Calculated properties

[r²SCAN ΔSCF on r²SCAN+rVV10 geometries] distorted cubic TaN(100) without adsorbates, surface Ta atom (bonded to 5 N, and to N of the adsorbate; 0.4 Å below the adsorbate-free surface's top heavy atom; one of 2 alike) beside intact adsorbed HfCp(NMe2)3, surface coverage 0.65 nm⁻² (remark: its lab check passed, but had no case like this; the thin slab distorts; the surface is metastable, as it has a lower form; the slab is probably too thin, so it may be 0.4 eV off; a bond of the surface opens): Ta 4f7/2 core-level shift with respect to the substrate line = -0.19 eV, initial-state contribution to the substrate-referenced tantalum 4f7/2 binding-energy shift = -0.29 eV, core-hole screening contribution to the Ta 4f7/2 BE shift relative to the substrate signal = 0.10 eV